DFT results

Within WC, Pd3PtCd2 intermetallic (P4/mmm) is found to have an electronic density of states near the Fermi level (within about 0.4 eV) of 0.759 states/eV per atom.